DFT results

formula & system & functional & remark & apparent barrier (transition state vs. separated reactants) [eV] \\
\hline
a-SiO$_2$ (4.1 OH/nm²) & reaction O-H* + Si(NCO)4 → O-Si(NCO)3* + HNCO, 1.45 nm² cell & ωB97M-V//r²SCAN+rVV10 & r2SCAN+rVV10 missed its lab check on barriers; one patch of a glass that a learned potential made; the slab has a lower form & 0.37 \\